DFT results

| Compound | Functional | Remark | log10 of an upper bound on the rate constant in s⁻¹ at 300 °C, in 100 Pa of N2 |
|---|---|---|---|
| gas-phase reaction CH3CHNCH3 → CH3CHN + CH3 | a collision-limit estimate on ωB97M(2)//PBE0-D3(BJ) with Lindemann falloff | not checked against measurements | -10.0 |